At the PBEsol level, the band of the rock of CH3 bonded to Si (the 2nd highest in wavenumber of 3 such; one mode per cell) at the reacting site after the step O-H* + SiMe3(OEt) → O-SiMe2(OEt)* + CH4 on α-cristobalite SiO2(101) surface with 4.9 single silanol groups per nm² (cell area 1.6 nm²) (remark: not checked against measurements; the product may have lower forms; rough, from few k-points) shows an absolute IR intensity A per cell (E ∥ surface, both directions summed) of 0.1 km/mol.